Computed values

## Nb3Mo in Fm-3m
r2SCAN results
formation energy: -0.1 eV per atom

## ScHfPd6 in Fm-3m
r2SCAN results
formation energy: -0.9 eV per atom

## MnSi3P5 in No. 1
r2SCAN results
formation energy: -0.2 eV per atom

## RhTa5O14 in No. 13
r²SCAN+rVV10 results
formation energy: -2.8 eV per atom

## K3Ca2Mo2O8(AsO4) in C2/c
r2SCAN results
formation energy: -2.4 eV per atom

## Ta5Co24 in No. 217
r2SCAN results
formation energy: 0.0 eV per atom

## pyrite-type magnesium peroxide
r2SCAN results
formation energy: -1.9 eV per atom
experiment: formation enthalpy = -148.9 kcal/mol (298 K)

## Bi3ZnGe3As5O24 in P3
HSE06 results
formation energy: -1.4 eV per atom

## ζ-V2O5 in C2/m
r2SCAN results
formation energy: -2.5 eV per atom
experiment: V2O5 (Pmmn): formation enthalpy = -370.6 kcal/mol (298.15 K)

## MgSi4C4 in No. 164
r²SCAN+rVV10 results
formation energy: -0.2 eV per atom

## GaVO4 (gallium vanadate) in No. 161
r2SCAN results
formation energy: -2.3 eV per atom

## Sc2MoAs2S2 in No. 160
r2SCAN results
formation energy: -1.3 eV per atom

## MnSe (manganese(II) selenide) in No. 194
r2SCAN results
formation energy: -0.9 eV per atom
experiment: MnSe (Fm-3m): formation enthalpy = -154.9 kJ/mol

## K4Cu3Zn4Ge3As13 in No. 146
r2SCAN results
formation energy: -0.3 eV per atom

## BaB4O7 (barium tetraborate) in No. 155
r2SCAN results
formation energy: -2.7 eV per atom

## Ba4AgHgGeSb in No. 160
r2SCAN results
formation energy: -0.8 eV per atom